Compound, Space group, Case, Functional, Remark, Net spin moment of the cell [μB], Largest spin moment on one atom [μB]
monoclinic Ba2CoSi2O7, -, "Vac_{Ba}^0 center, 24-atom host supercell", r²SCAN+rVV10, -, 8, 2.943
Mn4SnO8, C2/m, "S_{O} center (site 2 of 3), sublattice concentration 1/16", TASK, not the ground state, 32, 3.911
LaGe2TaO8, I-4, "Ba substituting for La, 1 in 4", DFT (r2SCAN), doubtful, 1, 0.216
RbAgSiF6, P312, "H_{i}^0 center, 27-atom host supercell", DFT (PBEsol), -, 1, 0.147